FeMn2Nb3Si3 [No. 38] by r²SCAN+rVV10 => ρ 6.91 g cm⁻³, energy relative to the most stable decomposition products 11 meV atom⁻¹, cohesive energy per atom 5.78 eV atom⁻¹, N(EF) 0.49 per eV per atom
Fe6SbSr [No. 187] by r2SCAN meta-GGA => ρ 6.94 g cm⁻³, energy relative to the most stable decomposition products 593 meV atom⁻¹, cohesive energy per atom 3.74 eV atom⁻¹, N(EF) 0.73 per eV per atom